{"compound": "clean amorphous Al2O3", "system": "tricarbonyl(trimethylenemethane)ruthenium adsorbed, in-plane cell area 1.11 nm²", "method": "ωB97M-V//r²SCAN+rVV10", "remark": "not checked against measurements; one patch of a glass that a learned potential made; the adsorbed molecule has a nearly broken bond", "molecular adsorption energy (negative if bound) [eV]": -1.36}
{"compound": "Co(0001) (clean surface)", "system": "bis(acetylacetonato)dicarbonylruthenium adsorbed, in-plane cell area 1.47 nm²", "method": "rev-vdW-DF2//r²SCAN+rVV10", "remark": "this method missed its lab check on desorption; crowded by its periodic images; the adsorbed molecule has a nearly broken bond", "molecular adsorption energy (negative if bound) [eV]": -1.78}
{"compound": "Ru(0001) (clean surface)", "system": "(cyclopentadienyl)tris(dimethylamido)hafnium adsorbed on a full inhibitor layer of benzotriazole (bound by benzotriazole → C6H5N3*; 1.9 per nm²), in-plane cell area 1.57 nm²", "method": "optB88-vdW//r²SCAN+rVV10", "remark": "not checked against measurements", "molecular adsorption energy (negative if bound) [eV]": -1.26}
{"compound": "W(110) (clean surface)", "system": "dimethylbis(methylcyclopentadienyl)hafnium adsorbed on a full inhibitor layer of acetic acid (bound by AcOH → C2H3O2* + ½ H2; 7.4 per nm²), in-plane cell area 1.48 nm²", "method": "rev-vdW-DF2//r²SCAN+rVV10", "remark": "not checked against measurements; its electronic state is in doubt", "molecular adsorption energy (negative if bound) [eV]": -0.40}
{"compound": "a-TiO2 with a surface OH coverage of 4.1 per nm²", "system": "tetrakis(dimethylamido)titanium adsorbed on a full inhibitor layer of acetylacetone (enol) (bound by Hacac + OH* → C5H7O2* + H2O; 2.0 per nm²), less one molecule per cell,, in-plane cell area 1.46 nm²", "method": "rev-vdW-DF2//r²SCAN+rVV10", "remark": "not checked against measurements; one patch of a glass that a learned potential made", "molecular adsorption energy (negative if bound) [eV]": -0.73}
{"compound": "amorphous Si3N4 with 4.3 NH2 and 4.3 NH per nm²", "system": "tetrakis(dimethylamido)hafnium adsorbed on a full inhibitor layer of octylphosphonic acid (bound by OctPO3H2 + NH2* → PC8H18O3* + NH3; 4.3 per nm²), less one molecule per cell,, 1.16 nm² cell", "method": "HSE06-D3(BJ)//r²SCAN+rVV10", "remark": "not checked against measurements; one patch of a glass that a learned potential made; the reference layer relaxed to a lower form; the slab has a lower form", "molecular adsorption energy (negative if bound) [eV]": -0.67}
{"compound": "amorphous SiO2 with a methylated surface, used as a model of SiOCH, having 2.8 Si-CH3 and 1.4 OH per square nanometer", "system": "Si(NCO)4 adsorbed, in-plane cell area 1.45 nm²", "method": "rev-vdW-DF2//r²SCAN+rVV10", "remark": "not checked against measurements; one patch of a glass that a learned potential made; the slab may have a lower form", "molecular adsorption energy (negative if bound) [eV]": -0.71}
{"compound": "Mo native oxide, modeled as a-MoO3 with 4.1 OH/nm²", "system": "H2O adsorbed on a full inhibitor layer of ethanol (bound by EtOH + OH* → C2H5O* + H2O; 3.4 per nm²), in-plane cell area 1.46 nm²", "method": "ωB97M-V//r²SCAN+rVV10", "remark": "r2SCAN+rVV10 missed its lab check on layers' densities and losses; one patch of a glass that a learned potential made", "molecular adsorption energy (negative if bound) [eV]": -0.40}